## NiCu2Al [P4/mmm, No. 123], aluminum-site zinc (Zn_{Al}), with 25% zinc
HSE06 results
density of states within about 0.4 eV of the Fermi level: 0.296 states/eV per atom

## Rb2AuCl [R-3m, No. 166]
PET-MAD-S 1.6 (machine-learned potential) results
elastic constant C44: 11.97 GPa
Poisson's ratio (Hill average): 0.267
longitudinal speed of sound in a polycrystal: 2.290 km/s
transverse speed of sound in a polycrystal: 1.292 km/s
elastic Debye temperature: 126.6 K

## La4YSn3 [I4/mcm]
PBEsol results
volume: 30.0 Å³ per atom

## Y2PdSe [R-3m, No. 166]
SevenNet-l3i5 (machine-learned potential) results
formation energy: -1.24 eV per atom

## GaAl4BP6 [P1], neutral Al-on-P antisite (site 4 of 6), 24-atom cell, from the pure elements
WC results
remark: doubtful: it includes the strain energy of another functional's geometry
formation energy: 4.00 eV

## Sr6AlSb2 [P-62m, No. 189]
PET-OMat-S (machine-learned potential) results
elastic constant C44: 21.10 GPa
Poisson's ratio (Hill average): 0.248
longitudinal speed of sound in a polycrystal: 3.570 km/s
transverse speed of sound in a polycrystal: 2.067 km/s
elastic Debye temperature: 202.9 K

## MgCd2Se3 [P1, No. 1], selenium-site bismuth (Bi_{Se}) (site 1 of 6), 1 out of 12
GAM results
remark: doubtful: it includes the strain energy of another functional's geometry
substitution energy: 2.92 eV

## KSrBi [P63/mmc, No. 194]
GAM results
remark: doubtful: it includes the strain energy of another functional's geometry
formation energy: -0.34 eV per atom

## Ti2Ta4Nb [P-1], (010) surface, 6.1 Å film
r2SCAN results
mean distance to the nearest neighbour: 2.680 Å
distance between the film's outermost nuclei: 4.881 Å
shortest distance between two atoms: 2.638 Å

## (100) Al6PAs5 surface [C2, No. 5], d_slab = 17.9 Å
LDA results
ionization energy: 5.56 eV

## Sr2Ag [C2/m, No. 12]
PBEsol results
shortest distance between two atoms: 2.888 Å

## (001) BaCrO4 surface [Cmcm, No. 63], d_slab = 7.9 Å
optB88-vdW results
electron affinity: 3.93 eV